Calculated properties

Q: What does hybrid DFT (HSE06) give for Zn at the Al position (Zn_Al) in alpha-Al2O3 (R-3c) (charge +1, spin 1, about C3 symmetry, nucleus: Al with 6 O at 1.84 to 1.99 Å, 1.99 Å from the atom with the most spin)?
A: The ²⁷Al quadrupolar coupling constant is 4.22 MHz, the η is 0.00, the N↑ − N↓ in the atom's Voronoi cell is -0.008 electrons, the site-projected net spin of s character (PAW sphere) is -0.002 electrons, the net p-electron spin within the atom's projector augmented-wave sphere is -0.004 electrons and the d contribution to the site's PAW-sphere spin magnetisation is -0.002 electrons.

Q: What does HSE06-D3(BJ)//r2SCAN+rVV10 with a CCSD(T) cluster correction give for the reaction SnCl2(g) → SnCl2* (addition to dangling bonds; the Sn atom bridges the two sites) at two bonded surface atoms (bare Si and bare Si) on H-covered Si(110) surface, apart from the reacting sites (1.25 nm² simulation cell) (remark: r2SCAN+rVV10 missed its lab check on barriers; a barrierless path may exist; a lower path may exist)?
A: The ΔE‡ (from the adsorbed state) is 0.22 eV, the ETS relative to separated reactants is -0.77 eV and the ΔE‡_rev is 0.41 eV.

Task: estimate the rev-vdW-DF2 result for CH3/RhSi(011) adlayer system with Si termination (MnP-type, b < a < c) (periodic surface cell of 1.58 square nanometres) (remark: the surface itself rearranges; at best metastable in rev-vdW-DF2; a forced packing, past saturation).
Answer: work function at an adsorbate density of 12.6 nm⁻² 4.08 eV and average Bader charge per adsorbate at a coverage of 12.6 nm⁻² -0.44 e

Task: estimate the DFT (r2SCAN) result for an O atom (neighbours Ga at 1.81 Å (which has 4 O), Ga at 1.85 Å (4 O), Zn at 2.13 Å (4 O), In at 2.35 Å (6 O); 3.1 Å from the defect) at an O vacancy (charge +2; the missing O was bonded to 1 In, 1 Ga and 2 Zn; nearest metals Zn at 2.3 Å, Zn at 2.3 Å, Ga at 2.9 Å, Ga at 3.2 Å and In at 3.7 Å) in non-crystalline In–Ga–Zn oxide with [In]:[Ga]:[Zn] = 4:2:3 (remark: not checked against measurements; a learned potential made the glass; includes a lasting rearrangement of the glass; without the cell's charged background, about 0.2 eV higher per unit of positive charge; with the core hole its sign may differ).
Answer: O 1s binding energy shift in the initial-state approximation, relative to the O mean in the pristine film 1.02 eV and initial-state chemical shift of the O 1s XPS binding energy from the same atom's defect-free value 0.60 eV

Task: estimate the r2SCAN with HSE06 band edges result for interstitial W (W_i) in bixbyite Y2O3 (using elemental reference phases for the atomic chemical potentials) (remark: a lower state may be missing; an unsure finite-size correction; not checked against measurements).
Answer: defect formation energy E^f for a mid-gap Fermi level 4.36 eV and favoured charge state with the Fermi energy at the middle of the band gap 3 e

Task: estimate the r2SCAN+rVV10 result for a single Mo adatom on Cu(100) with Ge in a quarter of its top layer (remark: this method missed its lab check on metal adatoms; the adatom is metastable, as it's lower once it enters or rearranges the surface; the added element's arrangement is assumed).
Answer: adsorption energy relative to the free atom (negative = bound) -2.522 eV

Q: What does hybrid DFT (HSE06) give for Mo substitutional at the Pt site of freestanding single-layer 1T-PtSe2 (remark: a hybrid suits the metal reservoir poorly; not checked against measurements)?
A: The formation energy when neutral (from bcc Mo and fcc Pt) is 0.81 eV.

Task: estimate the DFT (r2SCAN) result for an O atom (bonded to 1 In and 2 Ga; 3.66 Å from the defect) at an O vacancy (charge 0; the missing O was bonded to 1 In, 2 Ga and 1 Zn; nearest metals In at 1.6 Å, Zn at 2.0 Å, Ga at 2.3 Å, Ga at 2.5 Å and Ga at 2.8 Å) in am-InGaZnO4 (remark: not checked against measurements; a learned potential made the glass; with the core hole its sign may differ).
Answer: O 1s binding energy shift in the initial-state approximation, relative to the O mean in the pristine film 0.17 eV and initial-state chemical shift of the O 1s XPS binding energy from the same atom's defect-free value 0.00 eV